Compound & Space group & System & Method & Remark & Result \\
\hline
alpha-quartz SiO$_2$ & P3$_2$21 & As-on-O substitution, total magnetic moment 1 μB for q = +2 and 0 μB for q = +1, metastable configuration at q = +1 & DD-r2SCAN & it has rearranged away from the named sites; a lower electronic state was found; a lower state was found; such values missed their lab check & FWHM at 0 K of the luminescence from electron capture by a centre of charge +2 0.61 eV; emission FWHM at 0 K for hole capture in charge state +1 0.59 eV \\
hexagonal GaN & - & Sc-on-Ga substitution paired with a Ga vacancy, M$_{tot}$ = 2 μ_B at q = -1, M$_{tot}$ = 1 μ_B at q = -2 & DFT-r2SCAN & such values missed their lab check & FWHM at 0 K of the luminescence from electron capture by a centre of charge -1 0.31 eV; emission FWHM at 0 K for hole capture in charge state -2 0.32 eV \\
β-Si$_3$N$_4$ & - & P-on-N substitution, N site with 3 Si ligands, mean bond length 1.74 Å, net spin moment 1 μB when the charge is -1 and 0 μB when it is -2, metastable geometry at charge -2 & DFT-HSE06 & one charge is never the lowest (negative U); such values missed their lab check & emission FWHM at 0 K for hole capture in charge state -2 0.75 eV \\
diamond cubic Si & - & substitutional Ag, M$_{tot}$ = 1 μ_B at q = 0, M$_{tot}$ = 2 μ_B at q = -1 & DFT-r2SCAN & the spin is unsure; such values missed their lab check & FWHM at 0 K of the luminescence from electron capture by a centre of charge 0 0.05 eV; emission FWHM at 0 K for hole capture in charge state -1 0.06 eV \\
4H-SiC & - & Re-on-Si substitution, Si_k site, net magnetic moment 1 μB when the charge is +2 and 2 μB when it is +1 & DFT-HSE06 & such values missed their lab check & FWHM at 0 K of the luminescence from electron capture by a centre of charge +2 0.41 eV \\
zinc-blende Si$_{0.5}$Ge$_{0.5}$ & - & Ta-on-Si substitution, ordered compound, not a random alloy, M$_{tot}$(q = 0) = 1 μB, M$_{tot}$(q = -1) = 2 μB & HISS & such values missed their lab check & FWHM at 0 K of the luminescence from electron capture by a centre of charge 0 0.06 eV; emission FWHM at 0 K for hole capture in charge state -1 0.06 eV \\
α-Al2O3 & R-3c & interstitial C, net spin 0 μB at charge +4 and 1 μB at charge +3, in a metastable form at charge +4 & DFT-HSE06 & the same atoms are lower as another defect; an unsure charge correction; such values missed their lab check & FWHM at 0 K of the luminescence from electron capture by a centre of charge +4 0.88 eV \\
wurtzite ZnO & - & interstitial N atom, M$_{tot}$ = 2 μ_B at q = +1, M$_{tot}$ = 1 μ_B at q = 0 & HISS & such values missed their lab check & emission FWHM at 0 K for hole capture in charge state 0 0.52 eV \\
monoclinic HfO$_2$ & P2$_1$/c & P-on-O substitution, O site with 3 Hf ligands, mean bond length 2.08 Å, net spin moment 0 μB when the charge is +3 and 1 μB when it is +2, metastable geometry at charge +3 & HISS & it has rearranged away from the named sites; one charge is never the lowest (negative U); one vibration describes it poorly; the host also self-traps holes; such values missed their lab check & emission FWHM at 0 K for hole capture in charge state +2 0.42 eV \\
monoclinic ZrO$_2$ & - & Mo-on-Zr substitution, M$_{tot}$ = 0 μ_B at q = +2, M$_{tot}$ = 1 μ_B at q = +1 & DD-r2SCAN & the host also self-traps holes; such values missed their lab check & emission FWHM at 0 K for hole capture in charge state +1 0.53 eV \\
monoclinic ordered Hf$_{0.5}$Zr$_{0.5}$O$_2$ & Pc & Ga-on-Hf substitution, M$_{tot}$ = 0 μ_B at q = -1, M$_{tot}$ = 1 μ_B at q = -2 & HISS & one charge is never the lowest (negative U); the host also self-traps holes; such values missed their lab check & emission FWHM at 0 K for hole capture in charge state -2 0.53 eV \\
monoclinic InGaZnO$_4$ & P2/m & S-on-O substitution, cation-ordered structure, O site coordinated by 2 Ga + 2 Zn, average distance 1.99 Å, total magnetic moment 1 μB for q = +3 and 0 μB for q = +2, metastable configuration for q = +3 & HISS & one charge is never the lowest (negative U); an unsure charge correction; such values missed their lab check & FWHM at 0 K of the luminescence from electron capture by a centre of charge +3 0.43 eV \\